First-principles data

crystal; space group; system; method; remark; average electron effective mass [m0]; measured
cubic TiCoBi; F-43m, cubic; -; PBEsol; -; 2.04; -
trigonal Li₂Ta₂SeTe₃; P3m1, trigonal; at 4 gigapascals; WC; -; 0.41; -
monoclinic Mg₂SnGeO₄; Cm, monoclinic; -; LDA; -; 3.68; -
monoclinic Si₂HCl₅; P2₁/c, monoclinic; -; r²SCAN+D3(BJ); doubtful; 2.24; -
Ga5Al3Se7S; P3m1; +1.5% shear strain between [11-20] and [0001]; rev-vdW-DF2; -; 0.20; -
Mg2SnSi2O8; C2/m; -; OFR2; -; 0.39; -
Cs6TeSO8F2; F-43m; +3% biaxial strain in the (111) plane; r²SCAN; -; 0.89; -
Ge-III; -; -; r²SCAN+rVV10; -; 0.10; Ge (Fd-3m): electron mass = 1.64 m_e (heavy electrons (larger of two masses))
monoclinic C₁₂H₁₂S₄; P2₁/c, monoclinic; at 4 gigapascals; optB88-vdW; -; 5.62; -
orthorhombic C₈O₄Se₂; Pnnm, orthorhombic; -; r²SCAN+D4; -; 2.20; -
B1 NaF; -; -; TASK; -; 0.62; -
MgC2; P42/mnm; +3% biaxial strain in the (100) plane, other dimensions held; HSE06; -; 0.44; -
SiGe; P-6m2; -; TASK; -; 0.31; -
trigonal CsCaSbCl₆; P312, trigonal; -; TASK; -; 2.19; -
tetragonal RbCuC₂; P4/mmm, tetragonal; -; r²SCAN+D3(BJ); -; 0.47; -
rhombohedral GaAlSb₂; R3m, rhombohedral; -; r²SCAN; -; 0.06; -
Sc2Se3; Fddd; +3% uniaxial strain along [001]; r²SCAN; doubtful; 0.46; -
monoclinic InAl₃BP₅; Cm, monoclinic; -; vdW-DF; -; 0.46; -
moissanite-6H (SiC); -; +1.8% shear deformation between [11-20] and [1-100]; GFN1-xTB (tight binding); doubtful; 0.61; unstrained SiC (6H, P63mc): electron mass = 0.61 m_e
rhombohedral Be₂BO₃H; R-3c, rhombohedral; (0001) plane strained biaxially by -1.5%; mTASK; doubtful; 5.18; -
monoclinic Cs₄Rb₄ZnHgBi₄; C2/m, monoclinic; -; PBEsol; -; 0.22; -
triclinic C₁₄H₁₀N₄O₄; P-1, triclinic; ε_[100] = -1.6%, uniaxial; LDA; -; 3.40; -
cubic Sr₂CdSeO₆; Fm-3m, cubic; -; SCAN; -; 0.23; -
tetragonal CO₂; P4₂/mnm, tetragonal; at 2 gigapascals; revTPSS; -; 0.75; -
rhombohedral MgHg₂Cd₂Te₅; R3m, rhombohedral; at the lattice parameters of MgHg₂Zn₂Te₅; PBEsol; doubtful: the gap is so narrow that the bands may be inverted; 0.03; -
PF3; Ama2; at 2 GPa; SG4; doubtful; 2.41; -
triclinic CdAuF₅; P-1, triclinic; -; r²SCAN; doubtful; 4.20; -
Cs2Ca2H2Cl3F; Cmme; -; r²SCAN+SOC; -; 0.60; -
α-PbO; -; ε_[100] = -2%, uniaxial; HSE06; -; 0.32; -
cubic NaSrGeNbO₆; F-43m, cubic; -; mBJ; -; 1.39; -
rhombohedral Sr₂BiSbO₆; R-3, rhombohedral; -; N12; -; 0.48; -
triclinic C₂₂H₁₂S₄; P-1, triclinic; -; r²SCAN+D3(BJ); doubtful: the cell isn't fully relaxed; 3.48; -